According to mBEEF, LaAu2CdGa2 (P-3m1) (-1.5% uniaxial strain along [0001]) has a theoretical band-gap energy of 0.0 eV.